{"compound": "Sn3SiSe4", "space_group": "Pmc21", "method": "r2SCAN+rVV10", "volume [Å³/atom]": 25.9}
{"compound": "MgK4O3", "space_group": "Cc, monoclinic", "method": "r2SCAN+rVV10", "volume [Å³/atom]": 20.9}
{"compound": "GaTi2Hf", "space_group": "Cmcm, orthorhombic", "method": "DFT (r2SCAN)", "volume [Å³/atom]": 17.6}
{"compound": "CoCaSi2", "space_group": "Cmcm, orthorhombic", "method": "DFT (r2SCAN)", "volume [Å³/atom]": 16.5}
{"compound": "WLaBaLiO6", "space_group": "R3, rhombohedral", "method": "DFT (r2SCAN)", "volume [Å³/atom]": 13.0}
{"compound": "SnCdMo4B4", "space_group": "I-42m, tetragonal", "method": "DFT (r2SCAN)", "volume [Å³/atom]": 13.1}
{"compound": "NbAg8P7N16", "space_group": "P-4, tetragonal", "method": "r2SCANh", "volume [Å³/atom]": 11.4}
{"compound": "OsRu2MgGeSi3", "space_group": "P-1, triclinic", "method": "DFT (r2SCAN)", "volume [Å³/atom]": 14.5}